Calculated properties

Crystal, Space group, System, Method, Result
Sc3Co2In4, P-6, "neutral Co vacancy (9-fold site), 27-atom cell", DFT-r2SCAN, density of electronic states g(E) within roughly 0.4 eV on either side of the Fermi level 0.543 states/eV per atom; spin polarisation near the Fermi level -17.22 %; M_tot per cell 0.707 Bohr magnetons; largest atomic spin magnetic moment 1.053 Bohr magnetons
Pt-Ni-Al compound PtNi5Al6, "Cmmm, orthorhombic", "neutral point defect C_i, cell size N_atoms = 36", DFT-PBEsol, density of electronic states g(E) within roughly 0.4 eV on either side of the Fermi level 0.370 states/eV per atom
Y-Pt-Ga-Sn compound Y3PtGa3Sn2, "P31m, trigonal", "neutral point defect C_i, cell size N_atoms = 27", r²SCAN+SOC, density of electronic states g(E) within roughly 0.4 eV on either side of the Fermi level 0.386 states/eV per atom
ScMn4Al8, C2/m, "Tl substituting for Al (12-fold site), 1 in 16", DFT-PBEsol, density of electronic states g(E) within roughly 0.4 eV on either side of the Fermi level 0.708 states/eV per atom
cubic tantalum carbide, -, "point defect In_Ta, 1/27 substitution", DFT-PBEsol, density of electronic states g(E) within roughly 0.4 eV on either side of the Fermi level 0.286 states/eV per atom
VMo7, R-3m, "Nb substituting for V, 1 in 4", DFT-PBEsol, density of electronic states g(E) within roughly 0.4 eV on either side of the Fermi level 0.567 states/eV per atom
ordered Ga0.5Al1.5NAs, "Pm, monoclinic", "point defect Sn_Al (site 1 of 3), 1/12 substitution", WC, density of electronic states g(E) within roughly 0.4 eV on either side of the Fermi level 0.104 states/eV per atom
Ca-Mg-Ga compound Ca4MgGa3, "P4/mmm, tetragonal", -, DFT-r2SCAN, density of electronic states g(E) within roughly 0.4 eV on either side of the Fermi level 0.433 states/eV per atom
Zn4Ga, C2/m, -, DFT-r2SCAN, density of electronic states g(E) within roughly 0.4 eV on either side of the Fermi level 0.263 states/eV per atom
lanthanum copper gallium germanide LaCu2GaGe, "I4mm, tetragonal", -, rev-vdW-DF2, density of electronic states g(E) within roughly 0.4 eV on either side of the Fermi level 0.400 states/eV per atom
Hf-Rh-Al compound Hf2RhAl3, "R-3m, rhombohedral", "point defect Au_Rh, 1/4 substitution", DFT-PBEsol, density of electronic states g(E) within roughly 0.4 eV on either side of the Fermi level 0.743 states/eV per atom
NiAs-type aluminum phosphide, "P6_3/mmc, hexagonal", "point defect Si_P, 4.17% Si-doped", MGGAC, density of electronic states g(E) within roughly 0.4 eV on either side of the Fermi level 0.126 states/eV per atom